Pt8Pd3Au in C2/m | MACE-MPA-0 (machine-learned potential) | bulk modulus B: 211 GPa
KAsO3 in R-3 | DFT (PBEsol) | bulk modulus B: 81 GPa
Pt2InGa in P4/mmm | hybrid DFT (HSE06) | lowest q = 0 optical phonon frequency ν_opt (minus sign if imaginary): 37.17 cm⁻¹
Pt5Ga in C2/m | DFT (r2SCAN) | enthalpy of formation: -0.3 eV/atom
InSn in P4/mmm, under 2 GPa pressure | MACE-MPA-0 (machine-learned potential) (remark: doubtful: it relaxed to a cell whose proportions differ from the given one's by over 8%; without LO-TO splitting) | highest optical phonon frequency at Γ: 114 cm⁻¹
LiCu3 in Pm-3m | LAK (remark: doubtful) | Fermi-surface average of v_F: 7.975 10⁵ m/s
Na8Se3O in Pm-3m | PET-OMAD-S (machine-learned potential) | Debye temperature (elastic): 263.5 K
LuMoO4Br in P-1 | DFT (r2SCAN) (remark: without LO-TO splitting) | highest optical phonon frequency at Γ: 959 cm⁻¹